Computed values

Within DFT (PBEsol), Ga4AlAs2P2Sb (space group Cm, monoclinic) is found to have an E_f of -0.31 eV per atom.
Within PBE+D3(BJ), a two-dimensional crystal of W3S4Se2 (space group Cm, monoclinic) (1-layer-thick film) is found to have an E_f of -0.71 eV per atom.
Within DFT (LDA), LaMnAs (space group P4/nmm, tetragonal) (remark: doubtful: it includes the strain energy of another functional's geometry) is found to have an E_f of -0.68 eV per atom.
Ca2SbCl (space group P3m1, trigonal) was studied in PET-OMAD-S (machine-learned potential), where its E_f equals -1.50 eV per atom.
Rh2SbSe8 (space group P-1) was studied in DFT (PBEsol), where its E_f equals -0.28 eV per atom.
Within DFT (LDA), GaAl2InO6 (space group R3, rhombohedral) is found to have an E_f of -2.67 eV per atom.
Within DFT (PBEsol), MgCd3O4 (space group Pm) is found to have an E_f of -1.42 eV per atom.
Na3LiNb4O12 (space group R3, rhombohedral) was studied in DFT (PBE), where its E_f equals -2.56 eV per atom.
Hg2ZnSeTe2 (space group Imm2, orthorhombic) was studied in DFT (PBEsol), where its E_f equals -0.27 eV per atom.
Pb7S6Se (space group R-3m) was studied in PET-OMat-S (machine-learned potential), where its E_f equals -0.55 eV per atom.
Within MACE-MPA-0 (machine-learned potential), La4HfZr3O14 (space group R-3m, rhombohedral) is found to have an E_f of -3.68 eV per atom.
ScBiAl2O6 (space group P42/mcm) was studied in SevenNet-0+D3(BJ) (machine-learned potential), where its E_f equals -2.68 eV per atom.